1. pristine Ni(111), ordered monolayer of the carboxylic acid C13H23F3O2 (R-COOH → RCOO* + ½ H2, R = 12,12,12-trifluorododecyl), coverage 3.85 molecules nm⁻², 1 per surface cell: rev-vdW-DF2 (remark: this kind of calculation missed its lab check; such tilts were far too large) chain tilt θ_t away from the perpendicular to the surface 48 deg
2. rhombohedral LN in R3c, substitutional In on the Nb site (InNb): DD-RSH-CAM (remark: a charge may not be stable) (2-/3-) CTL below the CBM 0.44 eV
3. ZrSiO4 in I41/amd, P on Si's site next to a vacancy of O, charge 0, spin 1/2, about Cs symmetry, nucleus: Zr with 7 O at 2.15 to 2.29 Å, with the most spin: PBEsol on HSE06 geometries (remark: not checked against measurements) quadrupolar coupling constant of ⁹¹Zr 14.2 MHz
4. added oxygen atom in amorphous W2C, over-cell mean, most stable site occupation 0.5 in equilibrium with triplet O2 treated as an ideal gas: RPBE on rescaled r2SCAN geometries (remark: not checked against measurements; a most stable site has a host atom moved to another place, and a lower one may have been missed; a learned potential made the glass) decadic logarithm of the 25 °C gas pressure in bars -53.7, decadic logarithm of the 100 °C gas pressure in bars -40.9, decadic logarithm of the 400 °C gas pressure in bars -18.4
5. polar orthorhombic (Pca21) HfO2 with Ho on 6.25% of the cation sites and compensating vacancies on 1.56% of the O sites, stress-free, one quasi-random Hf30Ho2O63 cell, uniform polarization reversal through the tetragonal structure: PBEsol (remark: the same calculation in r2SCAN+rVV10 missed its lab check; the tetragonal structure is distorted; real films switch at far lower fields) intrinsic coercive field from the maximum slope of the switching path, forward 15.7 MV/cm, E_c (intrinsic, max. path slope, backward) 12.2 MV/cm
6. one Co adatom on strained Rh(111) (ε_xx = ε_yy = +3%): transition-state theory on RPBE with PBEsol's prefactor (remark: not checked against measurements) site-to-site jump frequency per path along the easiest direction at 25 °C 8e+08 s⁻¹, site-to-site jump frequency per path along the easiest direction at 100 °C 4.3e+09 s⁻¹, site-to-site jump frequency per path along the easiest direction at 250 °C 3e+10 s⁻¹, site-to-site jump frequency per path along the easiest direction at 400 °C 8.8e+10 s⁻¹
7. baddeleyite-type hafnium dioxide, Li–In complex (Li_i–In_Hf), charge -1, spin 1/2, about C1 symmetry, nucleus: Hf with 7 O at 2.07 to 2.24 Å and 1 Li at 2.53 Å, with the most spin: r2SCAN on HSE06 geometries (remark: hardly checked against measurements for such a metal; this charge is never the stable one; the orbital term is left out, and may be large; the isotropic part lacks core polarization) isotropic hyperfine coupling constant of ¹⁷⁷Hf -30.1 MHz, ¹⁷⁷Hf dipolar HFC A_dip (A∥ = A_iso + 2A_dip) 5.97 MHz
8. α-cristobalite SiO2(101) with 4.9 single silanols per nm², O atom (in C12H29O4Zr; bonded to C and Zr; one of 3 alike) of reacted Zr(OiPr)4 (turned into C12H29O4Zr (with H from the slab, on O)), coverage 0.61 per nm²: PBEsol ΔSCF on r2SCAN+rVV10 geometries (remark: not checked against measurements; other products may be lower) core-level O 1s binding-energy shift (relative to O bonded to C and Zr in gaseous Zr(OiPr)4) -0.49 eV
9. 4H-carborundum, Ti–Si complex (TiSi–SiC), 4H polytype, charge -1, spin 1/2, on the quasi-cubic site of C and the quasi-cubic site of Si, about Cs symmetry, nucleus: Si with 3 C at 1.88 to 1.89 Å and 1 Si at 2.17 Å, 3.82 Å from the atom with the most spin, mean of 2 alike: r2SCAN on HSE06 geometries (remark: a mean over unlike nuclei or directions; the isotropic part lacks core polarization) ²⁹Si a_iso -21.8 MHz, ²⁹Si anisotropic HFCC A_aniso (A∥ = A_iso + 2A_aniso) -1.07 MHz
10. beta-gallia in C2/m, substitutional Bi on the Ga site (BiGa), charge +1, spin 1/2, on the Ga site with 6 O at a mean 2.00 Å, about Cs symmetry, nucleus: O with 2 Ga at 1.84 Å and 1 Bi at 2.14 Å, 2.14 Å from the atom with the most spin: r2SCAN on HSE06 geometries e²qQ/h for ¹⁷O 6.74 MHz, Voronoi spin population of the atom 0.111 electrons
11. amorphous indium gallium zinc oxide with an atomic ratio of In:Ga:Zn = 1:3:2, Ga atom (neighbours O at 1.88, 1.88 and 1.90 Å; nearest metal Zn at 2.98 Å; 2.13 Å from the defect) with the most spin in its sphere at an O vacancy holding one H (charge 0; as H on metal; the missing O was bonded to 2 Ga and 1 Zn; nearest metals Ga at 2.0 Å, Zn at 2.0 Å, Ga at 2.1 Å, Ga at 3.4 Å and Zn at 3.9 Å): HSE06 on r2SCAN geometries (remark: a learned potential made the glass; this form is never the stable one in HSE06) s-projected atomic spin population (PAW sphere) 0.206 electrons, spin-up minus spin-down p occupancy of the atom's PAW sphere 0.146 electrons, net spin of d character in the atom's projector augmented-wave sphere -0.001 electrons
12. amorphous Y2Si2O7, one Ar atom, at one cell's lowest site, centred 2.44 Å from the nearest atom of the undisturbed glass, closest contact Ar to O 2.68 Å: PBE0-D3(BJ) on r2SCAN+rVV10 geometries (remark: not checked against measurements; a learned potential made the glass) incorporation energy E_inc (free-gas reference, negative means bound) 0.62 eV